Simulation summary

[r2SCAN] tetragonal yttrium iron aluminum carbide Y2FeAlC in P4/mmm: absolute value of the nuclear quadrupole coupling constant of aluminum = 0.667 MHz, Al NQR frequency ν_NQR (highest line) = 0.200 MHz, EFG tensor eigenvalue Vzz for C = -1.99 ×10²¹ V/m², η of the EFG at C = 0.00
[r2SCAN+U shifted to the HSE06 gap] Mn3Fe2Sb(PO4)6 in P1: refractive index at 589 nm nearly normal to the ab plane = 1.75, refractive index at 589 nm in a direction 7° from the b axis = 1.91, refractive index n at 7° from [100] (λ = 589 nm) = 1.98
[r2SCAN] tetragonal intermetallic FeRhSn4 in I422: Fe-projected spin moment magnitude from a calculation with spin-orbit coupling = 2.69 μB
[r2SCAN+U] triclinic aluminum chromium oxide Al19CrO30 in P1: EFG tensor eigenvalue Vzz for Cr = 0.43 ×10²¹ V/m², η of the EFG at Cr = 0.36, absolute value of the nuclear quadrupole coupling constant of chromium = 1.55 MHz, Cr NQR frequency ν_NQR (highest line) = 0.791 MHz